Computed values

O2Ti(B) (No. 12), at 4 GPa by PET-OMat-S (machine-learned potential) -> softest optical mode frequency at q = 0 (negative if unstable) 119.3 cm⁻¹
stannite-type Cu2GeTe4Zn, -1.5% uniaxial deformation along [001] by PET-OMat-S (machine-learned potential) -> softest optical mode frequency at q = 0 (negative if unstable) 49.97 cm⁻¹
NaAgH2O2 (Pm) by MACE-MPA-0 (machine-learned potential) -> softest optical mode frequency at q = 0 (negative if unstable) -116.7 cm⁻¹
GaInP2 (No. 166) by CHGNet 0.3.0 (machine-learned potential) -> softest optical mode frequency at q = 0 (negative if unstable) -224.7 cm⁻¹
FeO6Pb2Ta (No. 123) by SevenNet-0 (machine-learned potential) (remark: not the ground state) -> softest optical mode frequency at q = 0 (negative if unstable) -103.4 cm⁻¹
Co2ZrSi6 (I4/mmm) by DFT-PBE -> softest optical mode frequency at q = 0 (negative if unstable) 133.3 cm⁻¹
Ga4Na9 (No. 63) by PET-OMat-S (machine-learned potential) -> softest optical mode frequency at q = 0 (negative if unstable) 15.24 cm⁻¹
fluorite-type CoSi2 (No. 225), under biaxial strain of -1.5% in the (001) plane by GFN1-xTB (tight binding) -> softest optical mode frequency at q = 0 (negative if unstable) 286.8 cm⁻¹
HfSi4C5 (I-4m2) by GFN1-xTB (tight binding) -> softest optical mode frequency at q = 0 (negative if unstable) 82.42 cm⁻¹
Ge3Si5 (No. 35), at 2 GPa by GFN1-xTB (tight binding) -> softest optical mode frequency at q = 0 (negative if unstable) 66.17 cm⁻¹
CuSn (No. 129) by PET-OMat-S (machine-learned potential) -> softest optical mode frequency at q = 0 (negative if unstable) 35.93 cm⁻¹
AgClInP (No. 156), under biaxial strain of +3% in the (10-10) plane by PET-OMAD-S+D3(BJ) (machine-learned potential) -> softest optical mode frequency at q = 0 (negative if unstable) 35.98 cm⁻¹